Computed values

formula & symmetry & system & functional & remark & highest zone-center phonon [cm⁻¹] \\
\hline
Hf₃Se₂ & I4/mmm & - & vdW-DF2 & without LO-TO splitting & 174 \\
MgPd₅ & Cmmm & - & PET-MAD-S 1.6 (machine-learned potential) & without LO-TO splitting & 267 \\
Hf2ZrSe2Te4 & P3m1 & +1.6% uniaxial strain along [11-20], other dimensions held & r²SCAN+D3(BJ) & without LO-TO splitting & 235 \\
CaClI & C2/m & +3% uniaxial strain along [001] & rVV10 & without LO-TO splitting & 231 \\
LiSr₂NSe & P4/mmm & - & PET-OMAD-S (machine-learned potential) & without LO-TO splitting & 502 \\
NiZrO3 & R-3 & +1.5% biaxial strain in the (10-10) plane, other dimensions held & MACE-MPA-0 (machine-learned potential) & without LO-TO splitting & 602 \\
SrMgTi₂SnO₈ & Cm & - & r2SCAN meta-GGA & without LO-TO splitting & 698 \\
Ta₃ZrW₂ & P4/mmm & +3% uniaxial strain along [001], other dimensions held & HSE06 hybrid DFT & without LO-TO splitting & 183 \\